crystal; symmetry; theory; energy above hull [meV/atom]; cohesive energy [eV/atom]; density [g/cm³]
AgInSiSe4; I-4; r2SCAN+rVV10; 0.0; 3.58; 5.30